low-cristobalite SiO2(101) (single-silanol coverage: 4.9 nm⁻²), band of the Si-O stretch of OH bonded to Si (mixed with the bend of OH bonded to Si; motion of the slab's own bonds; 3 modes per cell) at the reacting site before the step O-H* + MoOCl4 → O-MoOCl3* + HCl, supercell cross-section 1.6 nm²
functional: PBEsol
remark: not checked against measurements
IR band intensity per simulation cell (electric field along the surface normal): 190 km/mol

H-passivated Si(111) surface with one H bonded to each top-layer Si, band of the antisymmetric deformation of CH3 bonded to N (mixed with the umbrella of CH3 bonded to N; the lower in wavenumber of 2 such; 3 modes per cell) at the reacting site after the step Si-H* + Hf(NEtMe)4 → Si-Hf(NEtMe)3* + HNEtMe, supercell cross-section 1.2 nm²
functional: rev-vdW-DF2
remark: not checked against measurements; the product may have lower forms
IR band intensity per simulation cell (electric field along the surface normal): 4.3 km/mol

β-Si3N4(0001) with 6.0 NH2 and 6.0 NH per nm², band of the rock of NH2 bonded to Si (3 modes per cell) at the reacting site before the step N-H* + HfCp(NMe2)3 → N-Hf(C5H5)(NMe2)2* + HNMe2, 1.5 nm² cell
functional: PBEsol
remark: not checked against measurements; rough, from few k-points
per-cell infrared absorption intensity summed over x and y in the surface plane: 310 km/mol